- gas-phase conversion of SiF4 to SiF3OC(CH3)(O) via protonolysis by CH3C(O)OH with release of HF: PW6B95-D3(BJ)//ωB97X-D3(BJ) (remark: the same calculation in ωB97M-V missed its lab check on activation energies; the saddle lies below the separated products; part of the path wasn't followed, so the barrier may be higher) enthalpy of the singlet transition state relative to the separated reactants at 298 K 35.2 kJ mol⁻¹
- gas-phase abstraction by NH2 from the copper amidinate Cu(iPr-amd), yielding Cu(CH3CH(CH2)NC(CH3)NCH(CH3)CH3) and NH3, iPr-amd: N,N'-diisopropylacetamidinate: PBE0-D3(BJ)//ωB97X-D3(BJ) (remark: the same calculation in ωB97M-V missed its lab check on activation energies; the saddle lies below the separated products) doublet TS enthalpy relative to isolated reactants (T = 298 K) -83.9 kJ mol⁻¹
- ligand-exchange pathway from GeH2Cl2 + BH3 to GeH3Cl + BH2Cl in the gas phase: PW6B95-D3(BJ)//ωB97X-D3(BJ) (remark: not checked against measurements) enthalpy of the singlet transition state relative to the separated reactants at 298 K 22.1 kJ mol⁻¹
- gas-phase conversion of Nb(OH)Cl4 to Nb(OH)2Cl3 via protonolysis by H2O with release of HCl: CCSD(T)//ωB97X-D3(BJ) (remark: the same calculation in ωB97M-V missed its lab check on activation energies; its basis overbinds saddles with such heavy atoms, so the barrier is probably too low) enthalpy of the singlet transition state relative to the separated reactants at 298 K 6.5 kJ mol⁻¹
- gas-phase conversion of SnCl3F to SnCl2F2 via protonolysis by HF with release of HCl: PW6B95-D3(BJ)//ωB97X-D3(BJ) (remark: the same calculation in ωB97M-V missed its lab check on activation energies) enthalpy of the singlet transition state relative to the separated reactants at 298 K 54.4 kJ mol⁻¹
- gas-phase silyl group transfer between NbI5 and SiH2Cl2 producing Nb(SiHCl2)I4 and HI: PW6B95-D3(BJ)//ωB97X-D3(BJ) (remark: not checked against measurements) enthalpy of the singlet transition state relative to the separated reactants at 298 K 72.1 kJ mol⁻¹
- reaction Ru(C2H5)(C5H5)(CO)2 + TiCl4 → RuCl(C5H5)(CO)2 + Ti(C2H5)Cl3 in the gas phase: PBE0-D3(BJ)//ωB97X-D3(BJ) (remark: not checked against measurements) enthalpy of the singlet transition state relative to the separated reactants at 298 K 128.6 kJ mol⁻¹
- gas-phase conversion of SiHCl3 to SiCl3OC(CH3)(O) via protonolysis by CH3C(O)OH with release of H2: CCSD(T)//ωB97X-D3(BJ) (remark: the same calculation in ωB97M-V missed its lab check on activation energies) enthalpy of the singlet transition state relative to the separated reactants at 298 K 87.4 kJ mol⁻¹
- gas-phase reaction between SiH(CH3)3 and NH2 yielding SiH(CH2)(CH3)2 and NH3 by abstraction: PW6B95-D3(BJ)//ωB97X-D3(BJ) (remark: the same calculation in ωB97M-V missed its lab check on activation energies) doublet TS enthalpy relative to isolated reactants (T = 298 K) 24.4 kJ mol⁻¹
- gas-phase conversion of RuCl2(CO)3 to Ru(CH3O)Cl(CO)3 via protonolysis by CH3OH with release of HCl: r2SCAN-D4//ωB97X-D3(BJ) (ωB97X-V for some structures) (remark: the same calculation in ωB97M-V missed its lab check on activation energies; the saddle lies below the separated products) enthalpy of the singlet transition state relative to the separated reactants at 298 K 14.0 kJ mol⁻¹
- ligand-exchange pathway from TaH2I3 + AlH3 to TaH3I2 + AlH2I in the gas phase: PW6B95-D3(BJ)//ωB97X-D3(BJ) (remark: not checked against measurements; the saddle lies below the separated products) enthalpy of the singlet transition state relative to the separated reactants at 298 K -126.0 kJ mol⁻¹
- the gas-phase ligand exchange GeH2(CH2CH3)2 + Zn(C2H5)2 → GeH(CH2CH3)3 + ZnH(C2H5): r2SCAN-D4//ωB97X-D3(BJ) (remark: not checked against measurements) enthalpy of the singlet transition state relative to the separated reactants at 298 K 114.6 kJ mol⁻¹
- gas-phase abstraction Ni(tmeda)Cl2 + OH → Ni(CH3N(CH2)CH2CH2N(CH3)CH3)Cl2 + H2O, tmeda: tetramethylethylenediamine: PW6B95-D3(BJ)//ωB97X-D3(BJ) (ωB97X-V for some structures) (remark: the same calculation in ωB97M-V missed its lab check on activation energies; spin-contaminated) doublet TS enthalpy relative to isolated reactants (T = 298 K) 3.1 kJ mol⁻¹
- gas-phase ligand exchange SnCl2 + Si(CH3)3(N(CH3)2) → Sn(N(CH3)2)Cl + SiCl(CH3)3: PBE0-D3(BJ)//ωB97X-D3(BJ) (remark: not checked against measurements) enthalpy of the singlet transition state relative to the separated reactants at 298 K 49.2 kJ mol⁻¹
- gas-phase ligand exchange InCl3 + Si(CH3)3(N(CH3)2) → In(N(CH3)2)Cl2 + SiCl(CH3)3: PBE0-D3(BJ)//ωB97X-D3(BJ) (remark: not checked against measurements; the saddle lies below the separated products) enthalpy of the singlet transition state relative to the separated reactants at 298 K 24.8 kJ mol⁻¹
- gas-phase oxidative addition Rh(EtCp) + HI → RhH(EtCp)I: ωB97M-V//ωB97X-D3(BJ) (remark: this method missed its lab check on activation energies) TS enthalpy relative to isolated reactants (triplet surface, T = 298 K) -62.9 kJ mol⁻¹